Calculated properties

1. NaSiO$_4$H$_3$ (R-3, #148): r2SCAN+rVV10 lowest optical phonon frequency ω$_{opt}$(Γ) 125 1/cm, highest Γ-point phonon frequency including LO–TO splitting 3084 1/cm
2. ErSc4SbAs4 (I4/m): r²SCAN lowest optical phonon frequency ω$_{opt}$(Γ) 74 1/cm, maximum zone-center phonon frequency without the nonanalytic correction 240 1/cm
3. Cu$_{16}$PbSr$_7$O$_{24}$ (Pmmm, #47): r2SCAN+U lowest optical phonon frequency ω$_{opt}$(Γ) 27 1/cm
4. Cd$_{14}$GeTe$_{16}$ (Pmm2, #25): r2SCAN+rVV10 lowest optical phonon frequency ω$_{opt}$(Γ) 24 1/cm, highest Γ-point phonon frequency including LO–TO splitting 236 1/cm